PBEsol on HSE06 geometries gives a Si dangling bond (backed by two Si and one O) (charge +1; 1.0 Å into the Si from the interface; nearest its centre are Si at 0.0 Å, O at 1.6 Å and Si at 2.3 Å) in a stack of Si(001)–SiO2 interface subjected to a biaxial compression of 1.5% (remark: atoms' shifts narrowly missed their lab check; one small model of the interface) an initial-state Si 2p binding-energy shift caused by the defect (one atom 0.0 Å from the defect's centre) of 1.74 eV, an initial-state O 1s binding-energy shift caused by the defect (one atom 1.6 Å from the defect's centre) of 1.19 eV, an initial-state Si 2p binding-energy shift caused by the defect (one atom 2.3 Å from the defect's centre, the lower in value of 2 sorts there) of 0.60 eV, an initial-state Si 2p binding-energy shift caused by the defect (one atom 2.3 Å from the defect's centre, the higher in value of 2 sorts there) of 0.77 eV, an initial-state O 1s binding-energy shift caused by the defect (one atom 3.1 Å from the defect's centre) of 0.59 eV and an initial-state Si 2p binding-energy shift caused by the defect (one atom 3.2 Å from the defect's centre) of 0.61 eV.